DFT results

When monoclinic La1 Pt2 Sb2 (#11) is calculated with r²SCAN, the mean Bader charge (La) is 1.65 e, the mean Bader charge (Pt) is -1.11 e and the mean Bader charge (Sb) is 0.29 e.

When hexagonal Ba1 Cu1 P1 (#194) is calculated with r²SCAN, the mean Bader charge (Ba) is 1.30 e, the mean Bader charge (Cu) is -0.01 e and the mean Bader charge (P) is -1.29 e.

When C5H13N3O4S (P-1) is calculated with r2SCAN+rVV10, the mean Bader charge (C) is 0.66 e, the mean Bader charge (H) is 0.43 e, the mean Bader charge (O) is -1.29 e, the mean Bader charge (N) is -1.33 e and the mean Bader charge (S) is 0.17 e.

When Mn3Pd2Au (P4/mmm) is calculated with r²SCAN, the mean Bader charge (Mn) is 0.81 e, the mean Bader charge (Pd) is -0.80 e and the mean Bader charge (Au) is -0.82 e.

When orthorhombic Fe1 Ge3 Mn2 (#65) is calculated with r²SCAN, the mean Bader charge (Mn) is 0.35 e, the mean Bader charge (Fe) is 0.05 e and the mean Bader charge (Ge) is -0.25 e.

We ran r²SCAN on Ga7BN8 (Cm) and found that its mean Bader charge (Ga) is 1.65 e, its mean Bader charge (B) is 2.17 e and its mean Bader charge (N) is -1.71 e.

When monoclinic Ce1 La2 Na3 Te6 (#12) is calculated with r2SCAN+rVV10, the mean Bader charge (Na) is 0.86 e, the mean Bader charge (La) is 1.75 e, the mean Bader charge (Ce) is 1.71 e and the mean Bader charge (Te) is -1.30 e.

We ran r²SCAN on orthorhombic Ge4 Ir3 Y2 (#64) and found that its mean Bader charge (Y) is 1.71 e, its mean Bader charge (Ir) is -1.08 e and its mean Bader charge (Ge) is -0.04 e.